Simulation summary

AlAs1−xPx (x = 0.375)/Al0.4375Ga0.5625As0.4375P0.5Sb0.0625, pseudomorphic on GaP0.625Sb0.375(001) was studied in HSE06 with spin–orbit coupling, where its electron barrier from the first layer into the second equals 0.228 eV, its hole barrier from the first layer into the second equals -0.380 eV, its computed first layer's gap equals 1.872 eV and its computed second layer's gap equals 1.719 eV.
Pt2Si(100) grown on CaTe(100) was studied in r2SCAN+rVV10 (remark: this method failed a lab check: work of separation), where its work of separation equals 1.12 J/m².
Within r2SCAN+rVV10 with HSE06 band edges, a film of Ce(111) on diamond-structured C(111) is found to have an electron barrier of 3.82 eV.
Within r2SCAN+rVV10 with HSE06 band edges, I41/amd Mo2N(001) on Pnnm In4Se3(010) (remark: this method failed a lab check: a barrier's change between two metals on one substrate) is found to have an electron barrier of -0.08 eV and a hole barrier of 0.70 eV.